Calculated properties

Task: estimate the HSE06 with spin-orbit coupling where it matters, over all directions result for HfS<sub>2</sub>Se (P2<sub>1</sub>/m, no. 11) (carriers: electrons).
Answer: m<sub>e</sub>* 0.35 m0

Experiment gives In2Se3 (phase not stated) an electron mass of 0.24 m_e.
Task: estimate the HSE06 with spin-orbit coupling where it matters, over all directions result for β-In<sub>2</sub>Se<sub>3</sub>.
Answer: m<sub>e</sub>* 0.36 m0